{"compound": "clean TiN(100)", "system": "MoCl5 adsorbed on a full inhibitor layer of pyrrole (bound by pyrrole → C4H4N* + ½ H2; 3.9 per nm²), less one molecule per cell,, in-plane cell area 1.78 nm²", "method": "r2SCAN+rVV10", "minimum interatomic distance between Cl of the adsorbed molecule and Ti of the substrate surface [Å]": 2.42, "height of the precursor Mo atom above the topmost heavy atom of the undisturbed layer [Å]": -0.5, "Bader charge of the adsorbate [e]": -1.27}
{"compound": "amorphous TiO2 with 4.1 OH per nm²", "system": "TiCl4 adsorbed on a full inhibitor layer of bis(dimethylamino)dimethylsilane (bound by SiMe2(NMe2)2 + H* → SiC4H12N* + C2H7N; 2.0 per nm²), 1.46 nm² cell", "method": "r2SCAN+rVV10", "remark": "one patch of a glass that a learned potential made", "minimum interatomic distance between Cl of the adsorbed molecule and Ti of the substrate surface [Å]": 3.61, "height of the precursor Ti atom above the topmost heavy atom of the undisturbed layer [Å]": -0.3, "Bader charge of the adsorbate [e]": 0.00}
{"compound": "clean C54-TiSi₂(001)", "system": "MoCl5 adsorbed on a full inhibitor layer of trimethoxy(propyl)silane (bound by Si(nPr)(OMe)3 → SiC5H13O2* + CH3O*; 1.3 per nm²), less one molecule per cell,, in-plane cell area 1.57 nm²", "method": "r2SCAN+rVV10", "remark": "the slab has a lower form", "minimum interatomic distance between Cl of the adsorbed molecule and Ti of the substrate surface [Å]": 2.35, "minimum interatomic distance between Mo of the adsorbed molecule and Si of the substrate surface [Å]": 2.51, "height of the precursor Mo atom above the topmost heavy atom of the undisturbed layer [Å]": -1.7, "Bader charge of the adsorbate [e]": -2.00}